Simulation summary

BaMgMoO5 (P2_12_12_1) by r2SCAN meta-GGA => computed band gap 3.50 eV
Ba2CaY2C3 (P21/m) by r2SCAN meta-GGA => computed band gap 0.00 eV
C6H4N6Se2 (P-1) by HSE06 hybrid DFT => computed band gap 0.00 eV
MgCuZn3 (P-3m1) by r2SCAN meta-GGA => computed band gap 0.00 eV
LiGdCl2 (P6_3/mmc) by HSE06 hybrid DFT => computed band gap 0.22 eV
SrMo6Se6 (P-6) by HSE06 hybrid DFT => computed band gap 0.41 eV
Y2ZrGeSe6 (P2_1/c) by HSE06+D3 => computed band gap 1.47 eV
SrAg2Bi4 (P-3m1) by r2SCAN meta-GGA => computed band gap 0.00 eV